Calculated properties

According to DFT (r2SCAN), C on Si's site next to O on N's site in β-Si3N4 [P63/m] (charge +1, on the N site with 3 Si at 1.73 Å, atom: N with 1 C at 1.40 Å and 2 Si at 1.81 to 1.84 Å, 1.4 Å from the defect) has a ground-state Bader charge of N of -1.81 e and a defect-induced change in the Bader charge on nitrogen of 0.50 e.